[RPBE//rev-vdW-DF2] dissociation of SiH2N(C(CH3)(NCH(CH3)2))(CH(CH3)2)* into SiHN(C(CH3)(NCH(CH3)2))(CH(CH3)2)* and H* on Ni-terminated δ-Ni2Si(100) (b < a < c setting): activation barrier relative to the adsorbed reactant = 0.15 eV
[rev-vdW-DF2] reaction Ru(CH2CHCH2)(cod)* → Ru(CH2CHCH2)* + cod* on Ru(0001), cod: 1,5-cyclooctadiene (remark: this method missed its lab check; only an estimate, as no saddle converged): activation barrier relative to the adsorbed reactant = 1.66 eV
[optB88-vdW//rev-vdW-DF2] CH3CH* fragmentation step giving CH3* + CH* on a NiAl(110) slab with an Al/Ni mixed termination (remark: the same calculation in rev-vdW-DF2 missed its lab check): activation barrier relative to the adsorbed reactant = 1.11 eV
[r2SCAN+rVV10//rev-vdW-DF2] breakdown of CH2NH2 already adsorbed on molybdenum (321) into CH2* and NH2* (remark: the same calculation in rev-vdW-DF2 missed its lab check): activation barrier relative to the adsorbed reactant = 0.76 eV
[optB88-vdW//rev-vdW-DF2] NiI* -> Ni* + I* on Ni/Si-terminated NiSi (111) (remark: the same calculation in rev-vdW-DF2 missed its lab check): activation barrier relative to the adsorbed reactant = 0.43 eV
[r2SCAN+rVV10//rev-vdW-DF2] reaction cod* → cyclo[CH2CH2CHCHCH2CHCHCH]* + H* on Si-terminated PtSi(011) (axes b < a < c), cod: 1,5-cyclooctadiene (remark: the same calculation in rev-vdW-DF2 missed its lab check): activation barrier relative to the adsorbed reactant = 1.10 eV, Ea,app (from the gas-phase reactant) = -1.20 eV
[rev-vdW-DF2] elementary step CHC* → CH* + C* on CoSi(100) with mixed Co/Si termination (remark: this method missed its lab check): activation barrier relative to the adsorbed reactant = 1.47 eV
[optB88-vdW//rev-vdW-DF2] the reaction SiI2N(C(CH3)(NCH3))(CH3)* → SiIN(C(CH3)(NCH3))(CH3)* + I* on Si-terminated CoSi2(111) (remark: the same calculation in rev-vdW-DF2 missed its lab check): activation barrier relative to the adsorbed reactant = 0.27 eV
[RPBE//rev-vdW-DF2] splitting of CH2OH* into CH2* and OH* on the tetragonal MoSi2(112) surface with silicon as the outermost layer: activation barrier relative to the adsorbed reactant = 1.11 eV
[r2SCAN+rVV10//rev-vdW-DF2] the reaction MoF4* → MoF3* + F* on Mo/N-terminated β-Mo2N(001) (remark: the same calculation in rev-vdW-DF2 missed its lab check; may include the slab's own magnetism): activation barrier relative to the adsorbed reactant = 1.11 eV
[r2SCAN+rVV10//rev-vdW-DF2] elementary step SiHI2* → SiHI* + I* on the Si-terminated (011) surface of IrSi (axes b < a < c) (remark: the same calculation in rev-vdW-DF2 missed its lab check): activation barrier relative to the adsorbed reactant = 0.08 eV
[rev-vdW-DF2] surface reaction HN(CH3)2_ads → N(CH3)2_ads + H_ads on TiN(100), N/Ti termination (remark: this method missed its lab check): activation barrier relative to the adsorbed reactant = 1.11 eV, Ea,app (from the gas-phase reactant) = 0.08 eV
[RPBE//rev-vdW-DF2] cleavage of adsorbed SiHI3 into adsorbed SiI3 and one H adatom on the Si-terminated (021) face of TiSi2 in the C49 structure (lattice constants ordered a < c < b) (remark: the reactant is unbound in this method, so this means little): activation barrier relative to the adsorbed reactant = 0.13 eV
[rev-vdW-DF2] reaction cod* → cyclo[CCH2CH2CHCHCH2CH2CH]* + H* on Rh(211), cod: 1,5-cyclooctadiene (remark: this method missed its lab check): activation barrier relative to the adsorbed reactant = 0.40 eV, Ea,app (from the gas-phase reactant) = -2.32 eV
[optB88-vdW//rev-vdW-DF2] dissociation of adsorbed Ta(HI)NI2 to adsorbed TaNI2 and HI on N-terminated ε-TaN(10-11) (remark: the same calculation in rev-vdW-DF2 missed its lab check; the saddle is mainly another motion than the bond's breaking; further bonds break past the saddle): activation barrier relative to the adsorbed reactant = 0.33 eV
[RPBE//rev-vdW-DF2] elementary step CCN* + * → C2* + N* on Ir(211): activation barrier relative to the adsorbed reactant = 1.63 eV
[optB88-vdW//rev-vdW-DF2] CHCCHCC* fragmentation step giving CHCC* + CHC* on a CoAl(110) slab with an Al/Co mixed termination (remark: the same calculation in rev-vdW-DF2 missed its lab check): activation barrier relative to the adsorbed reactant = 1.63 eV
[rev-vdW-DF2] the reaction TiI2* → TiI* + I* on Al-terminated γ-TiAl(110) (remark: this method missed its lab check): activation barrier relative to the adsorbed reactant = 0.72 eV
[optB88-vdW//rev-vdW-DF2] SiH3OH* dissociation to SiH3* + OH* on Mo3Si(110)-Si (remark: the same calculation in rev-vdW-DF2 missed its lab check): activation barrier relative to the adsorbed reactant = 0.35 eV, Ea,app (from the gas-phase reactant) = -1.08 eV
[rev-vdW-DF2] *CH2OH → *CHOH + *H on t-WSi2(112) (tetragonal phase, Si-terminated) (remark: this method missed its lab check): activation barrier relative to the adsorbed reactant = 1.58 eV
[optB88-vdW//rev-vdW-DF2] surface reaction cyclo[CCHCHCHCHCH](ads) → cyclo[CCHCHCCHCH](ads) + H(ads) on W(110) (remark: the same calculation in rev-vdW-DF2 missed its lab check): activation barrier relative to the adsorbed reactant = 1.07 eV
[optB88-vdW//rev-vdW-DF2] the reaction acac* → CH3C(O)CHC(CH2)O* + H* on Co(0001), acac: acetylacetonate (remark: the same calculation in rev-vdW-DF2 missed its lab check): activation barrier relative to the adsorbed reactant = 0.94 eV
[RPBE//rev-vdW-DF2] the reaction Si2Cl6* → 2 SiCl3* on Si-terminated NbSi2(10-12) (remark: the path may rise further; only an estimate, as no saddle converged; the reactant is unbound in this method, so this means little): activation barrier relative to the adsorbed reactant = 0.64 eV
[optB88-vdW//rev-vdW-DF2] the reaction AlHBr2* → AlBr2* + H* on Al/Sc-terminated Al3Sc(111) (remark: the same calculation in rev-vdW-DF2 missed its lab check): activation barrier relative to the adsorbed reactant = 0.18 eV, Ea,app (from the gas-phase reactant) = -1.74 eV